Simulation summary

anatase TiO2 with 2 Nd for Ti and 1 O vacancy in 8 formula units (lowest arrangement found, stress-free, space group P1) was studied in r2SCAN+rVV10 (remark: not checked against measurements; the anatase cell is probably only metastable; the anatase cell is partly reconstructed), where its mean bond distance around Ti equals 1.881 angstrom, its shortest bond distance involving titanium equals 1.783 angstrom, its effective coordination number of Ti equals 4.7, its max. Ti displacement from ideal site equals 0.81 angstrom, its mean bond distance around Nd equals 2.390 angstrom and its shortest bond distance involving neodymium equals 2.306 angstrom.
Sr-doped brookite TiO₂ (1 Sr on Ti sites and 1 oxygen vacancy per 16 f.u.) (lowest arrangement found, stress-free, space group P1) was studied in r2SCAN+rVV10 (remark: not checked against measurements; the brookite cell is partly reconstructed; the brookite cell's phonons weren't tested), where its mean bond distance around Ti equals 1.930 angstrom, its effective coordination number of Ti equals 5.4, its mean bond distance around Sr equals 2.458 angstrom and its effective coordination number of Sr equals 5.5.
Mg-doped brookite TiO₂ (1 Mg on Ti sites and 1 oxygen vacancy per 16 f.u.) (lowest arrangement found, stress-free, space group P1) was studied in r2SCAN+rVV10 (remark: not checked against measurements; the brookite cell's phonons weren't tested), where its mean bond distance around Ti equals 1.934 angstrom, its effective coordination number of Ti equals 5.6, its mean bond distance around Mg equals 1.994 angstrom and its effective coordination number of Mg equals 5.
(Mg, F)-codoped TiO₂ in the α-PbO₂ structure (1 Mg_Ti + 2 F_O in 16 f.u.) (lowest arrangement found, stress-free, space group C2) was studied in r2SCAN+rVV10 (remark: not checked against measurements; the α-PbO2-type cell's phonons weren't tested), where its mean bond distance around Ti equals 1.936 angstrom, its effective coordination number of Ti equals 5.5, its mean bond distance around Mg equals 2.010 angstrom and its effective coordination number of Mg equals 5.9.
Within r2SCAN+rVV10, TiO₂:In,H (rutile, 2 In_Ti + 2 H_i in 8 f.u.) (lowest arrangement found, stress-free, space group Ima2) (remark: not checked against measurements) is found to have a mean bond distance around Ti of 1.936 angstrom, a shortest bond distance involving titanium of 1.829 angstrom, an effective coordination number of Ti of 5.4, a max. Ti displacement from ideal site of 0.30 angstrom, a mean bond distance around In of 2.151 angstrom and a shortest bond distance involving indium of 2.130 angstrom.
Be-doped anatase TiO₂ with 1 Be on the Ti sublattice and 2 H at interstitial sites per 16 f.u. (lowest arrangement found, stress-free, space group P1) was studied in r2SCAN+rVV10 (remark: not checked against measurements), where its mean bond distance around Ti equals 1.944 angstrom, its effective coordination number of Ti equals 5.9, its mean bond distance around Be equals 1.545 angstrom, its effective coordination number of Be equals 3, its mean bond distance around H equals 0.983 angstrom and its effective coordination number of H equals 1.
Within r2SCAN+rVV10, Sc-doped α-PbO₂-type TiO₂ (2 Sc_Ti + 1 V_O per 8 f.u.) (lowest arrangement found, stress-free, space group P1) (remark: not checked against measurements; the α-PbO2-type cell is partly reconstructed; the α-PbO2-type cell's phonons weren't tested) is found to have a mean bond distance around Ti of 1.935 angstrom, an effective coordination number of Ti of 5.4, a mean bond distance around Sc of 2.127 angstrom and an effective coordination number of Sc of 6.4.
the rutile phase of TiO₂ ((001) film strained 50% of the way to the lattice of SnO2, space group I-4) was studied in r2SCAN+rVV10 (remark: not checked against measurements; its symmetry isn't settled), where its mean bond distance around Ti equals 1.957 angstrom, its shortest bond distance involving titanium equals 1.891 angstrom, its effective coordination number of Ti equals 5.8, its max. Ti displacement from ideal site equals 0.10 angstrom and its max. O displacement from ideal site equals 0.00 angstrom.
the (100) 180° DW in the tetragonal phase of BaTiO₃ (at -1% biaxial strain across the polar axis) was studied in r2SCAN+rVV10, where its ⟨d(Ti)⟩ in the domain interior equals 2.001 angstrom, its ⟨d(Ba)⟩ in the domain interior equals 2.826 angstrom, its ⟨d(Ti)⟩ at the DW equals 2.001 angstrom, its ⟨d(Ba)⟩ at the DW equals 2.825 angstrom, its Ba mean bond length (moving domain wall, transition state) equals 2.824 angstrom and its Ti mean bond length (moving domain wall, transition state) equals 1.995 angstrom.
Within r2SCAN+rVV10, a periodic (001) heterostructure of rutile-structured TiO₂ and SiO₂ (7 and 1 cation planes in turn, stress-free, space group C2/m) (remark: not checked against measurements) is found to have a mean bond distance around Ti of 1.947 angstrom, a shortest bond distance involving titanium of 1.883 angstrom, an effective coordination number of Ti of 5.9, a max. Ti displacement from ideal site of 0.14 angstrom, a mean bond distance around Si of 1.803 angstrom and a shortest bond distance involving silicon of 1.775 angstrom.
Within r2SCAN+rVV10, (Al, F) co-doped anatase TiO₂ (1 Al_Ti + 1 F_O in 16 f.u.) (lowest arrangement found, stress-free, space group Pm) (remark: not checked against measurements) is found to have a mean bond distance around Ti of 1.941 angstrom, an effective coordination number of Ti of 5.9, a mean bond distance around Al of 1.887 angstrom and an effective coordination number of Al of 6.
Within r2SCAN+rVV10, anatase-type TiO₂ with Ti-site co-doping by 1 In and 1 Sb per 8 formula units (lowest arrangement found, stress-free, space group P1) (remark: not checked against measurements) is found to have a mean bond distance around Ti of 1.948 angstrom, an effective coordination number of Ti of 5.8, a mean bond distance around In of 2.115 angstrom, an effective coordination number of In of 5.9, a mean bond distance around Sb of 1.974 angstrom and an effective coordination number of Sb of 6.
Within r2SCAN+rVV10, a periodic (110) heterostructure of rutile-structured TiO₂ and HfO₂ (1 and 1 cation planes in turn, stress-free, space group Pm) (remark: not checked against measurements) is found to have a mean bond distance around Ti of 1.947 angstrom, a shortest bond distance involving titanium of 1.811 angstrom, an effective coordination number of Ti of 5.1, a max. Ti displacement from ideal site of 0.23 angstrom, a mean bond distance around Hf of 2.060 angstrom and a shortest bond distance involving hafnium of 2.043 angstrom.
Within r2SCAN+rVV10, rutile TiO2 ((110) film clamped to the lattice of MoO2, space group Imma) (remark: not checked against measurements) is found to have a mean bond distance around Ti of 1.918 angstrom, a shortest bond distance involving titanium of 1.814 angstrom, an effective coordination number of Ti of 5.4, a max. Ti displacement from ideal site of 0.25 angstrom and a max. O displacement from ideal site of 0.03 angstrom.
Zr-substituted rutile TiO₂ (3 Zr_Ti per 8-f.u. cell) (one quasi-random cell, stress-free, space group Cm) was studied in r2SCAN+rVV10 (remark: not checked against measurements), where its mean bond distance around Ti equals 1.960 angstrom, its shortest bond distance involving titanium equals 1.893 angstrom, its effective coordination number of Ti equals 5.7, its max. Ti displacement from ideal site equals 0.16 angstrom, its mean bond distance around Zr equals 2.078 angstrom and its shortest bond distance involving zirconium equals 2.025 angstrom.
Within r2SCAN+rVV10, rutile TiO2 ((111) film clamped to the lattice of WO2, space group C2/c) (remark: not checked against measurements) is found to have a mean bond distance around Ti of 1.937 angstrom, a shortest bond distance involving titanium of 1.822 angstrom, an effective coordination number of Ti of 5.3, a max. Ti displacement from ideal site of 0.27 angstrom and a max. O displacement from ideal site of 0.07 angstrom.